Within r²SCAN+rVV10, Ca3Rh2Bi3 (Cmcm) is found to have a crystallographic density Dx of 7.87 g/cc, an E_hull (compound itself excluded from the hull) of 40 meV per atom, an atomization energy per atom of 3.96 eV/atom and a density of states at the Fermi level of 0.46 per eV per atom.

Within r²SCAN+D4, the (11-23) surface of Sb4S3 (R-3m) is found to have a specific surface energy of 0.44 J/m2.

MnCoAl2 (P4/mmm) was studied in DFT-r2SCAN, where its compression modulus equals 119 GPa.

Within the study of a defect in DD-RSH-CAM (with r²SCAN's lattice and size correction), a vacant O site (Va_O) in Ba3SrNb2O9 (P6_3/m) is found to have a depth of the deepest CTL from the closest band edge (DD-RSH-CAM functional) of 2.45 eV and an EC − ED of the anion vacancy (DD-RSH-CAM) of 2.34 eV.

A (110)-oriented surface of Zr5TaSi4 (P4/m) was studied in DFT-r2SCAN, where its specific surface energy equals 2.29 J/m2.

TiTaN (P-3m1) (face: (0 0 1), rich: N) was studied in DFT-r2SCAN, where its γ_(001) (most stable termination, N-rich limit) equals 2.65 J/m2 and its work function Φ of the lowest-energy (001) surface termination at the N-rich limit equals 4.77 eV.

Within DFT-r2SCAN, a (100)-oriented surface of Ba2BiF2 (I4/mmm) is found to have a specific surface energy of 0.48 J/m2.

Ca6PbO8 (Fm-3m) was studied in DD-r²SCANH with spin-orbit coupling, where its excess of the smallest direct bandgap over the fundamental bandgap at the DD-r2SCANH level equals 0.10 eV.